| crystal | space group | case | method | result | experiment |
|---|---|---|---|---|---|
| ordered Ge₀.₂₅Si₀.₇₅O₂ | #154 | - | DFT (r2SCAN) | density 3.07 g/cm³; energy above competing phases 22 meV/atom; cohesive energy 6.08 eV/atom | - |
| NbSbO4 | Pna21 | - | hybrid DFT (HSE06) | calculated band gap 3.73 eV | band gap = 3.1 eV (powder) |
| ordered Zr₀.₀₆₂₅Ti₀.₉₃₇₅N | #229 | single zirconium impurity atom | DFT (r2SCAN) | heat of solution of the dopant -2.31 eV; heat of solution of the dopant at saturation 0.57 eV; change of volume by one atom of the dopant 5.8 Å³; binding energy of the dopant with a vacancy 0.10 eV | - |
| Li2C2H2N10·3H2O | P-1 | - | DD-r2SCANH | calculated band gap 7.37 eV | - |
| SnIrTi | #216 | (311) face | DFT (r2SCAN) | surface energy 1.54 J/m² | - |
| Sn₁₆Cd₈Be₈SbP₃₁ | #1 | (110) face | DFT (r2SCAN) | surface energy 0.80 J/m² | - |
| RhCeGe₃ | #107 | - | DFT (r2SCAN) | density 7.85 g/cm³; energy above competing phases -40 meV/atom; cohesive energy 4.97 eV/atom; states at Fermi level 0.33 per eV per atom | - |
| CF₄ | #15 | - | r2SCAN+rVV10 | depth of the self-trapped hole's level 3.99 eV; hole self-trapping energy 1.058 eV | - |
| Hf5Si3 | P63/mcm | compare: mixture | PBEsol against the same mixture relaxed again | energy in PBEsol above the mixture of its competing phases 34 meV per atom | - |
| Mo2C | P-31m | dilute Bi solute | DFT (r2SCAN) | heat of solution of Bi 4.98 eV; heat of solution of Bi at saturation 4.98 eV; change of volume by one atom of Bi 10.0 Å³ | - |
| Ti₅HfC₅ | #12 | single molybdenum impurity atom | DFT (r2SCAN) | heat of solution of Mo 0.54 eV; heat of solution of Mo at saturation 0.59 eV; change of volume by one atom of Mo -0.8 Å³ | - |
| Cs2(NO2)(NO3) | Ima2 | - | r2SCAN+rVV10 | volume 18.4 Å³ per atom | - |
| cubic GeTe | #225 | - | r2SCAN+rVV10 | density 6.33 g/cm³; energy above competing phases 49 meV/atom; cohesive energy 3.30 eV/atom | density = 6.16 g/cm³ (cubic, 298 K); GeTe (R3m): cohesive energy = 589 kJ/mol (heats of formation) |
| Ta₂Ba₄O₉ | #176 | - | hybrid DFT (HSE06) | calculated band gap 5.65 eV | - |
| Pd₁₃Fe₃ | #123 | - | DFT (r2SCAN) | volume 14.5 Å³ per atom | - |
| KSbTe₂ | #166 | (011̄2) face | DFT (r2SCAN) | surface energy 0.23 J/m² | - |